MoH2Cp2* → MoH2(Cp)* + (Cp)* on Mo(110) at an O precoverage of 6.8 nm⁻² (slab area 1.75 × 10⁻¹⁴ cm² per cell) was studied in r2SCAN+rVV10//rev-vdW-DF2 (remark: the same calculation in rev-vdW-DF2 missed its lab check on clean surfaces' barriers; an adsorbate's ring lies on the surface, and has nearly left its metal), where its ETS − EIS, with the adsorbed reactant as initial state equals 0.34 eV.
CH3CH2OH* → CH3CH2O* + H* on EtCp-precovered Rh(111) (1.9 EtCp/nm²) (slab area 1.57 × 10⁻¹⁴ cm² per cell) was studied in RPBE//rev-vdW-DF2 (remark: the reactant is unbound in this method, so this means little), where its ETS − EIS, with the adsorbed reactant as initial state equals 0.96 eV.
Within r2SCAN+rVV10//rev-vdW-DF2, CHOH(ads) → COH(ads) + H(ads) on the Ir(100) surface (remark: the same calculation in rev-vdW-DF2 missed its lab check) is found to have an ETS − EIS, with the adsorbed reactant as initial state of 0.50 eV.
Within RPBE//rev-vdW-DF2, the reaction Ru(dmpd)2* → Ru(CH3C(CH)CHC(CH2)CH3)(dmpd)* + H* on Ru(0001) precovered with 5.0 H per nm² (1.59 nm² cell, dmpd: 2,4-dimethylpentadienyl) (remark: the search may have missed a lower arrangement of the layer; the reactant is unbound in this method, so this means little) is found to have an ETS − EIS, with the adsorbed reactant as initial state of 0.38 eV.